DFT results

crystal  case  theory  remark  Voronoi spin population of the atom [electrons]
monoclinic HfO$_2$  lanthanum substitutional on hafnium paired with a sulfur substitutional on oxygen, charge 0, spin 1/2, on the O site with 3 Hf at a mean 2.08 Å, about C1 symmetry, nucleus: Hf with 6 O at 2.04 to 2.24 Å and 1 S at 2.45 Å, 2.45 Å from the atom with the most spin  DD-PBE0 on HSE06 geometries  this charge is never the stable one  0.011